Calculated properties

Si(CH$_3$)$_2$ adsorbed on the Cu(111) surface was studied in rev-vdW-DF2, where its minimum bond length from adsorbed-species silicon to surface copper equals 2.34 angstrom, its internal C-H bond length of the adsorbate equals 1.10 angstrom and its internal C-Si bond length of the adsorbate equals 1.90 angstrom.